Calculated properties

1. wurtzite AlN, arsenic-for-nitrogen substitution, charge +1, spin 1/2, about C3v symmetry, nucleus: Al with 3 N at 1.85 to 1.86 Å and 1 As at 2.47 Å, 2.47 Å from the atom with the most spin: HSE06 hybrid DFT (remark: the isotropic part lacks core polarization) ²⁷Al isotropic hyperfine coupling constant -32.6 MHz, axial hyperfine coupling constant b of ²⁷Al with A∥ = a + 2b 8.81 MHz
2. sapphire (Al₂O₃), pair made of an aluminum-site vacancy and a fluorine-for-oxygen substitution, charge -1, spin 1/2, about C1 symmetry, nucleus: Al with 6 O at 1.85 to 1.97 Å, 4.01 Å from the atom with the most spin: HSE06 hybrid DFT (remark: the isotropic part lacks core polarization) ²⁷Al isotropic hyperfine coupling constant 5.03 MHz, axial hyperfine coupling constant b of ²⁷Al with A∥ = a + 2b 1.77 MHz